Formula  Space group  System  Theory  Remark  Result
indium gallium zinc oxide  #10  Se atom occupying an O lattice site, Ga and Zn ordered in rows, charge +3, spin 1/2, on the O site with 1 Ga and 3 In at a mean 2.15 Å, about C1 symmetry, nucleus: Zn with 4 O at 1.94 to 2.15 Å, 2.92 Å from the atom with the most spin  hybrid DFT (HSE06)  this charge is never the stable one; the isotropic part lacks core polarization  isotropic hyperfine coupling constant of ⁶⁷Zn -5.65 MHz; b(⁶⁷Zn) (hyperfine convention A∥ = a + 2b) 0.34 MHz
wurtzite zinc(II) oxide  -  diffusion of interstitial Mn, path: the lowest for long-range travel, charge +2  DFT-PBEsol  not checked against measurements  diffusion barrier 0.49 eV
otherwise H-covered Si(001)-2×1 with rebonded SB steps  -  reaction C2H2(g) → C2H2* (addition to dangling bonds; one C atom bonds to each site) at the two atoms of the upper terrace's last dimer (bare Si and bare Si), 4.73 nm² cell  r2SCAN+rVV10  one of the step's bonds has already formed  change in the pre-reaction adsorption energy on including ZPE 0.04 eV
CoSi(100) slab with one Mg atom substituted at the Co site 4.3 Å below its Co/Si-terminated surface  -  -  rev-vdW-DF2  this method missed its lab check on pure metals; the clean slab may be magnetic  formation energy of substitutional Mg on the Co site, referenced to solid Mg and ferromagnetic solid Co 2.23 eV
LuIrSn  #189  r2SCAN-optimized geometry  r2SCAN with spin–orbit coupling + Boltzmann transport with a constant mean free path  the same calculation in r2SCAN missed its lab check; a component's sign depends on the scattering that is assumed; so anisotropic that a polycrystal's value can lie far from the mean  ordinary low-field Hall coefficient R_H for B ∥ a at 295 K (negative for electrons) -0.925 ×10⁻¹⁰ m³/C; 295 K low-field ordinary Hall coefficient (B along c, electrons negative, holes positive) 12.9 ×10⁻¹⁰ m³/C; directionally averaged low-field Hall coefficient R_0 at T = 295 K 3.67 ×10⁻¹⁰ m³/C
CH3C(C)CCH(ads) on Ru(0001)  -  -  rev-vdW-DF2  -  d_min(C–Ru), adsorbate C to surface Ru 2.01 Å; longest C-C bond length in the adsorbate 1.50 Å; largest C-H bond length inside the adsorbate 1.10 Å
La in place of Hf paired with a vacancy of O at the 180° domain wall on (100) in polar orthorhombic (Pca21) Hf0.5Zr0.5O2  -  with the tetragonal pattern reversed and the polar layers in register, cations ordered in planes that alternate along c, charge +1, defect at (0, 0, 0) and (-0.25, -0.25, 0.25) of the non-polar parent's cell, 3-fold O site, one defect per 51 Å² of wall  r2SCAN on r2SCAN+rVV10 geometries  not checked against measurements; uncorrected for its images' field, which can attract the wall  absolute value of the defect energy difference between the two domains 0.007 eV
Si replacing Mo at the coincidence heterointerface of the tetragonal polymorph of MoSi2, (110) face, and the Ta-terminated (0001) face of WC-prototype TaN  -  TaN strained 2.8% and 2.5% to fit a 4:9 surface-cell match at 0.1°, antisite density one per 0.71 nm²  DFT (r2SCAN)  not checked against measurements; an idealized interface, with no sites tried inside the TaN; the host has moments that may be an artifact; the conductor would break within itself first  free-surface segregation energy of an antisite atom in MoSi2, segregated to the MoSi2 fracture surface (negative if bound) -4.60 eV
methylated a-SiO2 representing SiOCH, with surface densities of 2.8 nm⁻² for Si-CH3 and 1.4 nm⁻² for OH  -  reaction O-H* + Ta(NMe2)5 → O-Ta(NMe2)4* + HNMe2 (Ta(NMe2)5 = pentakis(dimethylamido)tantalum) at a full inhibitor layer of acetic acid (bound by AcOH + OH* → C2H3O2* + H2O; 0.7 per nm²), 10 Pa gas pressure, 1.45 nm² cell  transition-state theory on rev-vdW-DF2//r2SCAN+rVV10  not checked against measurements; one patch of a glass that a learned potential made; the slab may have a lower form; with estimated vibrations  Arrhenius activation energy for reaction from the adsorbed state (250 °C) 0.81 eV; log10 of the rate constant from the adsorbed state in s⁻¹ at 250 °C 6.0; log k_b (base 10, backward reaction, s⁻¹) at 250 °C 5.1; log10 of the reactive sticking probability at 250 °C -9.2
free-standing (101) slab of tetragonal (P42/nmc) Hf0.5Zr0.5O2 with 5 cation layers  -  indices in the a, b, c = 3.6, 3.6, 5.2 Å setting, Hf/Zr alternating plane by plane, after adsorption of 6 H2O per side per 45 Å² cell  one-shot HSE06 on r2SCAN+rVV10 orbitals and geometries  this method missed its lab check; some molecules are loosely bound and turn easily; sensitive to the arrangement of H; the k-mesh can miss a band edge  ionisation energy I from bulk E_v at the face with higher E_vac 6.47 eV; bulk-referenced IP of the surface with the lower vacuum energy 6.40 eV
6-atom Ru nucleus on a Co(0001) substrate  -  unreacted adsorbed state  RPBE  the same calculation in r2SCAN+rVV10 missed its lab check; a larger cell may hold a lower, longer shape; its magnetic state differs between methods  energy of the heaped or upright form less the flat-lying form 0.94 eV
gaseous PPhCl2  -  name: dichloro(phenyl)phosphine  r2SCAN-D4//ωB97X-D3(BJ)  not checked against measurements  vertical ionization potential 9.02 eV; IE_ad 8.30 eV; EA (vertical) 0.32 eV; EA (adiabatic) 1.30 eV; first VDE of the corresponding monoanion 3.38 eV
Zn substituting for one Al atom at a depth of 5.5 Å in Al-terminated γ-TiAl(110)  -  (hkl) based on the 4-atom cell  RPBE on rescaled rev-vdW-DF2 geometries  the same calculation in rev-vdW-DF2 missed its lab check on pure metals  substitution energy of Zn for Al relative to bulk Zn and bulk Al 0.44 eV
titanium  #194  random distribution of interstitial boron, concentration of 3.1 per 100 host sites, no thermal vibrations, isotropic average  PBEsol + Kubo-Greenwood  not checked against measurements  ρ_res 81.9 uOhm cm; specific residual resistivity of the defects ρ_0/c 26 μΩ cm per % of sites
sp²-bonded a-BN  -  reaction B-N + H2 → B-H + H-N of one molecule with one B-N bond, for one representative 1.45 Å B–N bond, attacked B coordinated by 3 N, leaving N by 3 B, at 116° and 130° to the breaking bond  PBE0-D3(BJ) on r2SCAN+rVV10 geometries  barely checked against measurements; the glass is a bond-switching model; probably about 0.2 eV too low, to judge by coupled cluster on molecules; the attacked bond doesn't fully break  E(TS) − E(free molecule) − E(empty glass) 1.79 eV; barrier height from the molecule's lowest-energy configuration adjacent to the bond 0.63 eV
gaseous Mo(CH3N(CH3)NH)Cl3  -  -  PBE0-D3(BJ)//ωB97X-D3(BJ)  the singlet is spin-contaminated, so the true gap may be twice this  ΔE(triplet → singlet) 35.4 kJ mol⁻¹
the second transition state in the aqueous cleavage of the Si-N bond of Si(CH2SiH3)(OH)2-NHSiH3 (a cluster model of SiCN) by HF2⁻  -  3 further explicit waters, etchant at 1 mol/L, associative path; at this point: Si-N breaks  ωB97M-V/SMD//B3LYP-D4  -  WBI of the Si–N bond to the leaving group 0.20; intrinsic atomic orbital (IAO) charge on the Si center 1.83 e; IAO partial charge of the leaving nitrogen atom -0.98 e
*CHCHCHCHCC → *CHCCHCHCC + *H over Mo(110)  -  -  harmonic transition-state theory on rev-vdW-DF2  this method missed its lab check on barriers  200 °C forward rate constant, log10(k/s⁻¹) 11.3; 300 °C forward rate constant, log10(k/s⁻¹) 11.7; 400 °C forward rate constant, log10(k/s⁻¹) 11.9; log10 of the reverse reaction rate per site in s⁻¹ at unit coverages and 300 °C 3.0
aluminium  #225  defect pair of titanium and off-center fluorine, each replacing one aluminum atom,, 108-site supercell, pair separation 4.97 Å, lattice-site separation 3.99 Å, no common host neighbors, F coordinated by 3 Al  DFT (r2SCAN)  -  shortest fluorine-aluminum distance 1.94 Å; F off-site displacement 1.53 Å
4-atom W nanocluster on a single-layer 1T-PtSe2 nanosheet  -  putative global minimum, unreacted with the surface  r2SCAN+rVV10  this method missed its lab check; includes a reaction with the surface; rests on an intact structure that is metastable against reacting with the surface  −E_form per atom of the adsorbed cluster, relative to isolated adatoms (positive = stable) -1.88 eV; binding energy of one atom to the rest of the adsorbed cluster, relative to an isolated adatom (positive if bound) -0.71 eV
a-In–Ga–Zn–O with cation ratio In:Ga:Zn = 3:1:1  -  O atom (bonded to 3 In and 1 Ga; 3.89 Å from the defect) at an O vacancy (charge +2; the missing O was bonded to 2 In and 2 Zn; nearest metals In at 2.0 Å, Zn at 2.3 Å, Zn at 2.3 Å, In at 3.0 Å and Zn at 3.4 Å)  DFT (r2SCAN)  such values missed their lab check; a learned potential made the glass; includes a lasting rearrangement of the glass  C_Q (e²qQ/h) of ¹⁷O -2.93 MHz; η_Q 0.35
HfRuSi  #189  r2SCAN-optimized geometry  r2SCAN + Boltzmann transport with a constant relaxation time  this method missed its lab check on Hall coefficients for a constant mean free path; so anisotropic that a polycrystal's value can lie far from the mean  ordinary low-field Hall coefficient R_H for B ∥ a at 295 K (negative for electrons) -0.543 ×10⁻¹⁰ m³/C; 295 K low-field ordinary Hall coefficient (B along c, electrons negative, holes positive) -9.24 ×10⁻¹⁰ m³/C; directionally averaged low-field Hall coefficient R_0 at T = 295 K -3.44 ×10⁻¹⁰ m³/C
3R-MoS2  R3m  N on S's site, on the 3a site with 3 Mo neighbours at a mean 2.40 Å  hybrid DFT (HSE06)  not checked against measurements  highest stable charge state 0.00 e; lower end of the stable charge-state range -1 e
gas-phase dissociative ionization e⁻ + GaMe(NH3) → Ga(NH3) + CH3⁺ + 2 e⁻  -  -  B2GP-PLYP-D3(BJ)//ωB97X-D3(BJ)  not checked against measurements  E_th (thermochemical, 0 K) 12.36 eV